compound; symmetry; system; theory; remark; surface formation energy [J m⁻²]
CuNiO4; Imma; (110) surface, 7.9 Å film; DFT-r2SCAN; doubtful: it includes the strain energy of another functional's geometry; 0.96
RuO2; P42/mnm; (100) surface, 4.5 Å film; AM05; doubtful: it includes the strain energy of another functional's geometry; 1.63